an intermediate of the gas-phase ligand exchange Ir(EtCp)(CO)2 + AlH3 → IrH(CO)2 + AlH2(EtCp) (S = 0, new bonds formed and old bonds not yet broken) was studied in ωB97X-D3(BJ), where its d(Al–C) for the bond formed by the reaction equals 2.17 Å and its MBO of the Al–C bond that forms in the reaction equals 0.82.
Within ωB97X-D3(BJ), the transition state of the gas-phase ligand exchange TaH3Cp2 + Al(CH3)3 → TaH3(CH3)Cp + Al(CH3)2Cp (on the singlet surface) is found to have a bond-forming Al···C distance of 2.53 Å and a Mayer bond order between the bond-forming Al and C atoms of 0.25.
Within ωB97X-D3(BJ), an intermediate of the gas-phase ligand exchange Ti(CH3)Cl3 + Al(C2H5)3 → Ti(C2H5)Cl3 + Al(C2H5)2(CH3) (singlet, with both the old and the new bonds) is found to have a d(Al–C) for the bond formed by the reaction of 2.02 Å and a MBO of the Al–C bond that forms in the reaction of 0.73.
Within ωB97X-D3(BJ), the product complex of the gas-phase ligand exchange ScCp3 + AlCl3 → ScCp2Cl + AlCpCl2 (singlet) is found to have a d(Al–C) for the bond formed by the reaction of 2.24 Å and a MBO of the Al–C bond that forms in the reaction of 2.20.